Calculated properties

crystal; symmetry; system; functional; remark; specific surface energy [J m-2]
(0 3 2) Ag2CdSiSe3S surface; Pc, monoclinic; -; DFT (r2SCAN); -; 0.31
(0 1 0) scandium aluminate perovskite surface; -; -; DFT (r2SCAN); -; 1.82
(1 0 1) Mg2Pd2Ga surface; C2/c, monoclinic; -; DFT (r2SCAN); -; 1.07
(1 1 2) Fe3Pd8 surface; C2/m, monoclinic; -; DFT (r2SCAN); -; 1.75
(3 1 1) Heusler Fe2TiSn surface; -; -; DFT (r2SCAN); -; 1.82
(1 0 0) Ag2ZnSiTe4 surface; I-4, tetragonal; -; r2SCAN+rVV10; perhaps lowered by a distortion; 0.47
Zr6Ru7Al16; Fm-3m; (111) surface; DFT (r2SCAN); -; 1.95
(1 0 0) Fe5Al6 surface; Immm, orthorhombic; -; r2SCAN+rVV10; -; 1.90